DFT (PBE) gives InAl2Sb3 [Cm] (Cm order with 44% unlike pairs) a calculated density of 4.595 g/cm3, an average nearest-neighbor distance of 2.719 Å, a lattice constant a of 23.34 Å, a lattice constant b of 4.507 Å, a c-axis lattice parameter of 7.780 Å and a β angle of the conventional unit cell of 109.4 °.

Measurements on ZnTe (cubic, F-43m) find a density of 5.51 g/cm³ (298 K). DFT (PBEsol) predicts that ZnTe [Cmcm] (remark: doubtful) has a calculated density of 6.998 g/cm3.